Calculated properties

At the PBEsol level, a (010)-oriented surface of ordered PbSe0.5Te0.5 [C2/m] (film thickness 17.8 Å) shows an ionization energy of 4.73 eV.
According to r2SCAN+SOC, the (110) surface of CaMgAu2 [P4/mmm] (4.8 Å film) (remark: doubtful) has an electronic DOS in a window of about ±0.2 eV centered on the Fermi energy of 0.673 states/eV per atom.
According to LDA, Ga substituting for Ge in Cu2CdGeSe2Te2 [C2] (1 in 4) (remark: doubtful: it includes the strain energy of another functional's geometry) has a substitution energy E_sub of -0.74 eV.
According to HSE12, a (110) thin film of In2Cs2As2S (thickness: approx. 12 Å, indexing: ordered cell) has an electron affinity χ of 1.94 eV.